With r2SCAN, we obtain for Ba3CaBi2O9 [P-3m1, no. 164] a minimum bismuth–oxygen bond distance d_min of 2.04 Å, a minimum calcium–oxygen bond distance d_min of 2.24 Å and a minimum barium–oxygen bond distance d_min of 2.99 Å. With r2SCAN, we obtain for Pd9GaSn2 [I4mm] a Pd–Pd nearest-neighbor distance of 2.70 Å, a minimum palladium–gallium bond distance d_min of 2.71 Å and a minimum palladium–tin bond distance d_min of 2.80 Å. Calculations on Pt2RhAl [Cmmm, no. 65] with r2SCAN yield a minimum platinum–aluminum bond distance d_min of 2.71 Å and a minimum platinum–rhodium bond distance d_min of 2.71 Å. With r2SCAN, we obtain for MgZrCu3 [Cmcm, no. 63] a Cu–Cu nearest-neighbor distance of 2.47 Å, a minimum magnesium–copper bond distance d_min of 2.67 Å and a minimum zirconium–copper bond distance d_min of 2.85 Å. With r²SCAN+rVV10, we obtain for CaFe(NO)(CN)5·4H2O [P-1, no. 2] a minimum oxygen–hydrogen bond distance d_min of 0.96 Å, a minimum oxygen–nitrogen bond distance d_min of 1.12 Å, a minimum carbon–nitrogen bond distance d_min of 1.16 Å, a minimum iron–nitrogen bond distance d_min of 1.65 Å and a minimum calcium–oxygen bond distance d_min of 2.36 Å. With r2SCAN, we obtain for Nb8Co2RhSb4 [I-42m] a Co–Co nearest-neighbor distance of 2.47 Å, a minimum rhodium–antimony bond distance d_min of 2.58 Å and a minimum niobium–cobalt bond distance d_min of 2.59 Å. Calculations on BaLa5 [P4/mmm] with r2SCAN yield a La–La nearest-neighbor distance of 3.66 Å and a Ba–Ba nearest-neighbor distance of 3.82 Å. With r2SCAN, we obtain for LaPdPtGa [P-6m2, no. 187] a minimum platinum–gallium bond distance d_min of 2.60 Å, a minimum palladium–gallium bond distance d_min of 2.67 Å and a minimum lanthanum–platinum bond distance d_min of 3.04 Å. Calculations on La2Ni3Cu [Fmmm] with r2SCAN yield a Ni–Ni nearest-neighbor distance of 2.34 Å, a minimum nickel–copper bond distance d_min of 2.41 Å, a minimum lanthanum–nickel bond distance d_min of 3.07 Å and a minimum lanthanum–copper bond distance d_min of 3.10 Å. With r2SCAN, we obtain for MgCuP [P-62m] a minimum copper–phosphorus bond distance d_min of 2.41 Å and a minimum magnesium–phosphorus bond distance d_min of 2.60 Å. Calculations on LaCeGe4 [I-4m2] with r2SCAN yield a Ge–Ge nearest-neighbor distance of 2.51 Å, a minimum cerium–germanium bond distance d_min of 3.27 Å and a minimum lanthanum–germanium bond distance d_min of 3.29 Å. With r²SCAN+rVV10, we obtain for C11H16N4O2S [P-1, no. 2] a minimum carbon–sulfur bond distance d_min of 1.73 Å. Calculations on Rb2Sr2NpS6 [C2/m] with r²SCAN+rVV10 yield a minimum neptunium–sulfur bond distance d_min of 2.56 Å, a minimum strontium–sulfur bond distance d_min of 2.96 Å and a minimum rubidium–sulfur bond distance d_min of 3.30 Å. Calculations on La6CoIn2 [C2/m, no. 12] with r2SCAN yield a minimum lanthanum–cobalt bond distance d_min of 2.49 Å and a minimum lanthanum–indium bond distance d_min of 3.64 Å. With r2SCAN, we obtain for DyAl3 [R-3m, no. 166] an Al–Al nearest-neighbor distance of 2.71 Å and a minimum dysprosium–aluminum bond distance d_min of 3.01 Å. Calculations on ZrIr6Ga5 [Cmmm, no. 65] with r2SCAN yield a minimum iridium–gallium bond distance d_min of 2.58 Å and a minimum zirconium–iridium bond distance d_min of 2.74 Å. With r2SCAN, we obtain for Ba4AgSn3O12 [Im-3m, no. 229] a minimum tin–oxygen bond distance d_min of 2.04 Å, a minimum silver–oxygen bond distance d_min of 2.10 Å and a minimum barium–oxygen bond distance d_min of 2.93 Å. Calculations on Sc2Hf2Zr [Cmcm, no. 63] with r2SCAN yield a Hf–Hf nearest-neighbor distance of 3.15 Å, a minimum hafnium–zirconium bond distance d_min of 3.16 Å and a Sc–Sc nearest-neighbor distance of 3.18 Å. With r2SCAN, we obtain for MgZn4Sn [F-43m, no. 216] a Zn–Zn nearest-neighbor distance of 2.62 Å, a minimum magnesium–zinc bond distance d_min of 3.10 Å and a minimum zinc–tin bond distance d_min of 3.10 Å. With r²SCAN+rVV10, we obtain for Hg3Se2S [Cmc21, no. 36] a minimum mercury–sulfur bond distance d_min of 2.55 Å and a minimum mercury–selenium bond distance d_min of 2.66 Å. Calculations on Cu5PS4Cl2 [Amm2] with r2SCAN yield a minimum phosphorus–sulfur bond distance d_min of 2.07 Å, a minimum copper–sulfur bond distance d_min of 2.26 Å and a minimum copper–chlorine bond distance d_min of 2.39 Å. With r2SCAN, we obtain for MgAg2Au3 [Cmmm, no. 65] a minimum magnesium–gold bond distance d_min of 2.82 Å and a minimum silver–gold bond distance d_min of 2.85 Å. With r2SCAN, we obtain for V5Cr [Cmmm, no. 65] a minimum vanadium–chromium bond distance d_min of 2.54 Å and a V–V nearest-neighbor distance of 2.55 Å. With r2SCAN, we obtain for Mg4Rh2In5 [P2/m, no. 10] a minimum magnesium–rhodium bond distance d_min of 2.65 Å, a minimum rhodium–indium bond distance d_min of 2.70 Å and an In–In nearest-neighbor distance of 3.03 Å. With r2SCAN, we obtain for RhPt4In [C2/m, no. 12] a Pt–Pt nearest-neighbor distance of 2.73 Å, a minimum rhodium–platinum bond distance d_min of 2.78 Å and a minimum rhodium–indium bond distance d_min of 2.79 Å. With r2SCAN, we obtain for CaCuAu [C2/m, no. 12] a Cu–Cu nearest-neighbor distance of 2.43 Å, a minimum copper–gold bond distance d_min of 2.59 Å and a minimum calcium–copper bond distance d_min of 3.02 Å. With r²SCAN+rVV10, we obtain for Sr2ZnHfSe5 [Cmc21, no. 36] a minimum zinc–selenium bond distance d_min of 2.36 Å, a minimum hafnium–selenium bond distance d_min of 2.61 Å and a minimum strontium–selenium bond distance d_min of 3.04 Å. Calculations on BaLaAu3 [Cmcm, no. 63] with r2SCAN yield an Au–Au nearest-neighbor distance of 2.81 Å, a minimum lanthanum–gold bond distance d_min of 3.10 Å and a minimum barium–gold bond distance d_min of 3.40 Å. Calculations on YPdAu2 [Pmmn, no. 59] with r2SCAN yield an Au–Au nearest-neighbor distance of 2.80 Å and a minimum yttrium–palladium bond distance d_min of 2.83 Å. With r2SCAN, we obtain for Pm4N2S3 [C2/m, no. 12] a minimum promethium–nitrogen bond distance d_min of 2.22 Å and a minimum promethium–sulfur bond distance d_min of 2.81 Å. With r²SCAN+rVV10, we obtain for Ag2HgTeBr2 [Cmc21, no. 36] a minimum mercury–tellurium bond distance d_min of 2.67 Å and a minimum silver–bromine bond distance d_min of 2.69 Å. With r²SCAN+rVV10, we obtain for Rb2TaBr4Cl2 [C2/m, no. 12] a minimum tantalum–chlorine bond distance d_min of 2.35 Å, a minimum tantalum–bromine bond distance d_min of 2.60 Å and a minimum rubidium–chlorine bond distance d_min of 3.49 Å.